Calculated properties

[MS1] ordered Mg0.4Cd0.6Se0.4Te0.6 in Imm2, neutral vacant Cd site (Va(Cd)) (site 1 of 3), relative to the pure elements, supercell of 30 atoms (remark: doubtful: it includes the strain energy of another functional's geometry): formation enthalpy = 3.19 eV
[PBEsol+D3(BJ)] CsKMg2Sb2 in P4mm, neutral Cs-on-K antisite, 24-atom cell, from the pure elements (remark: doubtful: it includes the strain energy of another functional's geometry): formation enthalpy = -0.39 eV